Calculated properties

At the LC-ωPBE-D3(BJ)/SMD//B3LYP-D4 with no outer waters and a literature proton hydration energy level, the aqueous equilibrium [Zr(H2O)8]⁴⁺ ⇌ [Zr(OH)(H2O)6]³⁺ + H2O + H⁺ (remark: the same calculation in ωB97M-V/SMD missed its lab check; the method's mean absolute error on like measurements is 4.1 log units) shows a −log₁₀ K$_a$ (T = 25 °C) of -5.1.

According to r2SCAN+rVV10, a surface O atom (bonded to Ga, and to In of the adsorbate; accepting an H bond from O; 0.5 Å below the adsorbate-free surface's top heavy atom) beside the adsorbed product of the step O-In(NMe2)2* + H2O → O-In(NMe2)(OH)* + HNMe2 (earlier: In(NMe2)3 monomer binds at O-H and loses NMe2 as HNMe2) on amorphous InGaZnO$_4$ surface at a coverage of 6.9 OH per nm² (θ = 0.86 nm⁻²) (remark: one small patch, and a learned potential made the glass; the surface is metastable, as it has a lower form; the product may have lower forms) has a r(O-Ga) of 1.82 Å, an O–In(ads) bond length of 2.02 Å and a hydrogen-bond distance to the H of the donor O–H group of 2.17 Å.

At the HSE06+D3(BJ) level, an O dangling bond backed by one Hf near the amorphous HfO$_2$/monolayer WSe$_2$ interface (1.2 Å into the amorphous HfO2 from interface 1, total charge 0, reaction: O-H + H′2 → O-H′ + HH′) (remark: one path at one site in one model; not checked against measurements) shows an energy change of the reaction (products minus reactants) of 0.00 eV.

At the a collision-limit estimate on CCSD(T)//PBE0-D3(BJ) level, the gas-phase reaction HfCp2F2 → HfCp2F + F (remark: not checked against measurements) shows a common logarithm of an upper bound on the high-pressure-limit rate constant in s⁻¹ at 200 °C of -49.9, a common logarithm of an upper bound on the high-pressure-limit rate constant in s⁻¹ at 300 °C of -38.2 and a common logarithm of an upper bound on the high-pressure-limit rate constant in s⁻¹ at 400 °C of -29.9.